{"compound": "ordered GaSe0.5S0.5", "space_group": "P2_1/m, no. 11", "method": "PBE+D3(BJ)", "ρ [g/cm3]": 4.673, "⟨d_NN⟩ [Å]": 2.422, "lattice constant a [Å]": 4.909, "lattice parameter b [Å]": 3.725, "lattice constant c [Å]": 9.897, "lattice parameter β (conventional cell) [deg]": 100.4}
{"compound": "Hf2Zr2C3N", "space_group": "R-3m, no. 166", "system": "under biaxial strain of -1% in the (0001) plane", "method": "vdW-DF-C09", "electronic density of states near the Fermi level (within about 0.2 eV) [states/eV per atom]": 0.154}